Crystal & Space group & Method & Result & measured \\
\hline
Ag$_{2}$GaIO$_{6}$ & R$\bar{3}$ & r2SCAN+rVV10 & enthalpy of formation -0.66 eV per atom & - \\
Mn3N & P6322 & r²SCAN & enthalpy of formation -0.33 eV per atom & Mn3N (phase not stated): formation enthalpy = -31.2 kcal/mol (298 K) \\
In$_{2}$SbSe$_{5}$ & Pm & r2SCAN+rVV10 & volume per atom 27.5 Å^3/atom & - \\
Ba$_{2}$Ag$_{2}$PbBi$_{2}$Te$_{4}$ & P$\bar{3}$m1 & HSE06 with spin-orbit coupling & computed E$_{g}$ 0.36 eV & - \\
NaYbSiO$_{4}$ & Pnma & HSE & computed lowest direct bandgap 4.88 eV & - \\
Nb$_{4}$BiSe & P4mm & r²SCAN & enthalpy of formation -0.32 eV per atom & - \\
VRuRhIr & Pmmm & r²SCAN & shear modulus G 184 GPa; Young's modulus of elasticity 460 GPa & - \\
Cu2CoSe3 & P63/mmc & r2SCAN+rVV10 & enthalpy of formation -0.23 eV per atom & - \\